| Compound | System | Theory | Mean distance to the nearest neighbour [Å] | Shortest distance from O to its first shell of neighbours [Å] | Longest distance from O to its first shell of neighbours [Å] |
|---|---|---|---|---|---|
| 3R-CuAlO2 | uniaxially strained by +1.6% along [11-20], zero transverse strain | r2SCAN meta-GGA | 1.873 | 1.864 | 1.920 |